Computed values

r2SCAN molecular dynamics predicts that the recoil ejection of F from the surface of H-terminated Si(111) (one H per surface Si) after addition of 5.2 HF per nm² (8.741 eV F recoil perpendicular to and away from the surface, outermost site, 1 F–Si surface bond, cell area 1.15 nm², 0 K, one run) has a peak magnitude of the restoring force acting on the F recoil of 4.24 eV/Å, a fluorine height increase Δh at peak force of 0.62 angstrom, a polar emission angle as the F comes clear of the surface of 34 degrees, a parallel kinetic energy E_∥ of F on clearing the surface of 0.32 eV, a kinetic energy in the slab upon escape of the fluorine atom of 1.29 eV and a maximum atomic displacement in the slab as the F atom clears the surface of 1.32 angstrom.